{"compound": "Ti-Rh-Cd compound Ti3Rh2Cd3", "space_group": "P-62m, #189", "method": "r²SCAN", "remark": "the magnetic order is undecided", "magnetic moment per atom [μ_B/atom]": 0.00}
{"compound": "CoAlSi (cobalt aluminum silicide)", "space_group": "P2_1/m, #11", "method": "r²SCAN", "magnetic moment per atom [μ_B/atom]": 0.00}
{"compound": "Al15As4CoSb12", "space_group": "R3m, #160", "method": "r2SCAN+rVV10", "magnetic moment per atom [μ_B/atom]": 0.06}
{"compound": "CuGe7As8Te20", "space_group": "P1", "method": "r2SCAN+rVV10", "magnetic moment per atom [μ_B/atom]": 0.00}
{"compound": "Pb15Zr16WO48 (lead zirconium tungsten oxide)", "space_group": "P1, #1", "method": "r²SCAN", "magnetic moment per atom [μ_B/atom]": 0.00}
{"compound": "Sc6Ir2O (scandium iridium oxide)", "space_group": "P2_1/c, #14", "method": "r²SCAN", "magnetic moment per atom [μ_B/atom]": 0.00}
{"compound": "Hf6Zr3N (hafnium zirconium nitride)", "space_group": "Cmc2_1, #36", "method": "r2SCAN+rVV10", "magnetic moment per atom [μ_B/atom]": 0.00}
{"compound": "MgNb2O6 (magnesium niobium oxide)", "space_group": "P2_1/c, #14", "method": "HSE06", "magnetic moment per atom [μ_B/atom]": 0.00}
{"compound": "FeCo5", "space_group": "Cmmm", "method": "r²SCAN", "magnetic moment per atom [μ_B/atom]": 2.07}
{"compound": "Y2PdGa", "space_group": "P21/m", "method": "r²SCAN", "magnetic moment per atom [μ_B/atom]": 0.00}
{"compound": "Na2BaSi4 (sodium barium silicide)", "space_group": "Ima2, #46", "method": "r2SCAN+rVV10", "magnetic moment per atom [μ_B/atom]": 0.00}
{"compound": "NaAg3Ga20S32 (sodium silver gallium sulfide)", "space_group": "I-42m, #121", "method": "HSE06", "magnetic moment per atom [μ_B/atom]": 0.00}
{"compound": "Cs2Bi2O5 (cesium bismuth oxide)", "space_group": "P1, #1", "method": "r²SCAN", "magnetic moment per atom [μ_B/atom]": 0.00}
{"compound": "AgCsPSe3", "space_group": "P2_1/c, #14", "method": "r2SCAN+rVV10", "magnetic moment per atom [μ_B/atom]": 0.00}
{"compound": "Mg2CdZnSe4 (magnesium cadmium zinc selenide)", "space_group": "I-42m, #121", "method": "r2SCAN+rVV10", "magnetic moment per atom [μ_B/atom]": 0.00}
{"compound": "Tb2Ni2Al", "space_group": "Immm", "method": "r²SCAN", "remark": "4f moments left out", "magnetic moment per atom [μ_B/atom]": 0.00}
{"compound": "orthorhombic CKNS", "method": "HSE06", "magnetic moment per atom [μ_B/atom]": 0.00}
{"compound": "TlCuZrS3", "space_group": "Cmcm", "method": "r2SCAN+rVV10", "magnetic moment per atom [μ_B/atom]": 0.00}
{"compound": "ILa5Te4", "space_group": "I4/m, #87", "method": "r2SCAN+rVV10", "magnetic moment per atom [μ_B/atom]": 0.00}
{"compound": "WCd11As24", "space_group": "C222", "method": "r2SCAN+rVV10", "remark": "the magnetic order is undecided", "magnetic moment per atom [μ_B/atom]": 0.06}
{"compound": "rock-salt ZnO", "space_group": "Fm-3m", "measured": "ZnO (P63mc): saturation moment per atom = 0.0045 μB (298 K, defect-induced magnetism, 480 nm thick film, maximum versus thickness; bulk is diamagnetic, SQUID magnetometry)", "method": "r²SCAN", "magnetic moment per atom [μ_B/atom]": 0.00}
{"compound": "Ca7Ce8GaH48Re8", "space_group": "Imm2, #44", "method": "r2SCAN+U", "remark": "the magnetic order is undecided", "magnetic moment per atom [μ_B/atom]": 0.10}
{"compound": "SSc6Se2", "space_group": "P2_1/c, #14", "method": "r²SCAN", "magnetic moment per atom [μ_B/atom]": 0.00}
{"compound": "α-Bi2Mo3O12", "method": "r²SCAN", "magnetic moment per atom [μ_B/atom]": 0.00}
{"compound": "LiNbO3-type FeO3Sc", "method": "r²SCAN", "magnetic moment per atom [μ_B/atom]": 0.00}
{"compound": "Ag2GeMgO4", "space_group": "Pc, #7", "method": "r2SCAN+rVV10", "magnetic moment per atom [μ_B/atom]": 0.00}
{"compound": "GaNV2 MAX phase", "method": "r²SCAN", "magnetic moment per atom [μ_B/atom]": 0.00}
{"compound": "Mn-Au compound Mn3Au11", "space_group": "C2/m, #12", "method": "r²SCAN", "magnetic moment per atom [μ_B/atom]": 0.00}
{"compound": "Bi2Ga4O9 (bismuth gallium oxide)", "space_group": "P2_12_12, #18", "method": "r²SCAN", "magnetic moment per atom [μ_B/atom]": 0.00}
{"compound": "Nb4SiB", "space_group": "P4/mcc", "method": "r²SCAN", "magnetic moment per atom [μ_B/atom]": 0.00}
{"compound": "KCu3Se2 (potassium copper selenide)", "space_group": "C2/m, #12", "method": "r²SCAN", "magnetic moment per atom [μ_B/atom]": 0.00}
{"compound": "OPYZn", "space_group": "R-3m, #166", "method": "r2SCAN+rVV10", "magnetic moment per atom [μ_B/atom]": 0.00}